At the r2SCAN+rVV10 level, ZrCoSi [Pnma] shows a V/N of 14.5 Å³ per atom.

At the r2SCAN+D3(BJ)-ATM+SOC level, ordered Ba0.5Sr0.25Ca0.25 (110) [P4mm] (13.5 Å thick) (remark: doubtful: it includes the strain energy of another functional's geometry) shows a surface energy σ of 0.42 J m⁻².

At the r²SCAN level, an atomically thin sheet of ThOHCl [R-3m] (thickness 1 layer) shows a VBM depth below vacuum of 8.26 eV.

According to WC, HfAgCu [P4/mmm] has a V/N of 16.2 Å³ per atom.

According to HSE06, CaY2Cu2Al7 [R-3m] has a density of states within about 0.4 eV of the Fermi energy of 0.309 states/eV per atom.

At the r²SCAN level, YSbS3 (010) [P2_1/m] (8.1 Å thick) shows a surface energy σ of 0.49 J m⁻².

According to LDA, Ag2AuVSe4 [P-42m] (remark: doubtful: the gap is so narrow that the bands may be inverted) has an effective mass of electrons of 2.62 m_0.

At the r²SCAN level, Pt3CdO6 [Cmmm] shows a length of lattice vector a of 7.224 Å, a b lattice parameter of 10.20 Å and a c lattice constant of 3.188 Å.